* Zn3InGaO6 (space group R3m), at 5 GPa: SevenNet-l3i5 (machine-learned potential) atomic volume 12 Å³ per atom
* PbSnSe$_{2}$ (space group R$\bar{3}$m): DFT (PBEsol) atomic volume 27 Å³ per atom
* Mg$_{2}$SnTiO$_{6}$ (space group Pmm2): DFT (PBEsol) atomic volume 13 Å³ per atom
* Ba4Zr3HfO12 (space group P4/mmm): DFT (PBEsol) atomic volume 15 Å³ per atom
* HgCdSeTe (space group Pmm2), -4.5% (010) biaxial strain: PBEsol+D3(BJ) atomic volume 29 Å³ per atom
* Sc$_{2}$ReO$_{5}$ (space group P4/n): DFT (PBEsol) atomic volume 11 Å³ per atom
* Ti$_{2}$HfCN$_{2}$ (space group Imm2), uniaxially strained by +0.5% along [100]: PET-OMAD-S (machine-learned potential) atomic volume 10 Å³ per atom
* ZrBrCl (space group P4/nmm): DFT (PBE) atomic volume 23 Å³ per atom